Simulation summary

| crystal | space group | method | result |
|---|---|---|---|
| KSeO4 | P-1 | HSE06 | unit-cell edge length a 5.398 angstrom; lattice constant b 6.262 angstrom; c-axis lattice parameter 6.959 angstrom; mass density 2.764 g/cm^3; average nearest-neighbor distance 1.769 angstrom; shortest O–neighbor distance in the first coordination shell 1.447 angstrom |
| Al₂As₂Ga₃N₃ | No. 5 | HSE06 | unit-cell edge length a 10.79 angstrom; lattice constant b 4.907 angstrom; c-axis lattice parameter 7.713 angstrom; mass density 5.158 g/cm^3; average nearest-neighbor distance 2.043 angstrom; cell angle beta (conventional cell) 134.2 ° |